Li4I3Br (Pm-3m) by LDA (remark: doubtful: the cell and its end members may not have kept one structure) => mixing energy relative to LiBr and LiI in the Fm-3m structure 19.84 meV atom⁻¹